Simulation summary

Formula; System; Theory; Remark; Work function with the adsorbate [eV]
Ru(0001)-(2×2) with 0.25 ML of O in hcp sites; reacted MoCl5 (split into Cl4Mo (on Ru) and Cl (on Ru)), adsorbed at an areal density of 0.99/nm²; r2SCAN on r2SCAN+rVV10 geometries; other products may be lower; 5.78
Mo(110), with half a layer of O in threefold hollows (2×1); intact adsorbed SiMe2(NMe2)2, coverage 0.89 per nm²; r2SCAN on r2SCAN+rVV10 geometries; -; 3.94
uncovered (111) face of rhodium; adsorbed product of the step HfCl4 → HfCl3* + Cl*, adsorbed at an areal density of 1.01/nm²; r2SCAN on r2SCAN+rVV10 geometries; the product may have lower forms; 5.23
bare, unpassivated (001) surface of the C54 polymorph of TiSi2; intact adsorbed EtOH, adsorbed at an areal density of 0.64/nm²; r2SCAN on r2SCAN+rVV10 geometries; "the thin slab distorts; the surface is metastable, as it has a lower form"; 3.18
TiN(111) with a mixed O/OH termination (O:OH = 2:1) filling all sites of the next N layer; reacted O3 (split into O (on Ti) and O2 (on Ti)), adsorbed at an areal density of 1.08/nm²; r2SCAN on r2SCAN+rVV10 geometries; "an idealized termination; other products may be lower"; 4.66
bare CoSi2(111), ending in a Si-Co-Si trilayer; reacted Br2 (split into 2 × Br (on Co and Si)), coverage 0.91 per nm²; r2SCAN on r2SCAN+rVV10 geometries; other products may be lower; 5.05
bare NiSi(010), in the setting Pnma, whose b is the shortest axis; intact adsorbed SiH2I2, coverage 0.89 per nm²; r2SCAN on r2SCAN+rVV10 geometries; "the thin slab distorts; the surface is metastable, as it has a lower form; partly dissociated, with a bond stretched by over 18%; at best metastable, as a reacted form is lower"; 4.52
bare Cu(111); adsorbed product of the step MoO2Cl2 → MoO2Cl* + Cl*, coverage 1.14 per nm²; r2SCAN on r2SCAN+rVV10 geometries; the product may have lower forms; 5.26
bare NiAl(110); intact adsorbed W(CO)6, coverage 1.08 per nm²; r2SCAN on r2SCAN+rVV10 geometries; at best metastable, as a reacted form is lower; 4.80
uncovered (111) face of iridium; intact adsorbed RuO4, adsorbed at an areal density of 0.98/nm²; r2SCAN on r2SCAN+rVV10 geometries; at best metastable, as a reacted form is lower; 6.07
uncovered (111) face of platinum; adsorbed product of the step HfCl4 → HfCl3* + Cl*, adsorbed at an areal density of 0.94/nm²; r2SCAN on r2SCAN+rVV10 geometries; "the program warned about the relaxation's electronic state; the product may have lower forms"; 5.97
bare RuAl(110); reacted Si2Cl6 (split into Cl3Si2 (on Ru) and 3 × Cl (on Al and Ru)), coverage 1.00 per nm²; r2SCAN on r2SCAN+rVV10 geometries; other products may be lower; 5.10
TaN(100) (cubic, clean, distorted); reacted Si2H6 (split into 2 × SiH3 (on Ta)), adsorbed at an areal density of 0.65/nm²; r2SCAN on r2SCAN+rVV10 geometries; "the thin slab distorts; the surface is metastable, as it has a lower form; other products may be lower"; 3.70
bare Co(0001); reacted HCl (split into Cl (on Co) and H (on Co)), coverage 1.19 per nm²; r2SCAN on r2SCAN+rVV10 geometries; other products may be lower; 4.98
uncovered (110) face of tungsten; reacted Mo(CO)6 (split into C5MoO5 (on W) and CO (on W)), adsorbed at an areal density of 0.88/nm²; r2SCAN on r2SCAN+rVV10 geometries; other products may be lower; 5.32
bare Al(111); adsorbed product of the step SiMe3* → SiMe2* + Me* (earlier: SiMe3(NMe2) dissociates at its bond to NMe2), coverage 0.91 per nm²; r2SCAN on r2SCAN+rVV10 geometries; the product may have lower forms; 3.69